Simulation summary

Q: What does r2SCAN give for HfSnSi2O8 (space group P2) (+2% biaxial strain in the (010) plane, other dimensions held)?
A: The effective mass of electrons is 0.46 m_e.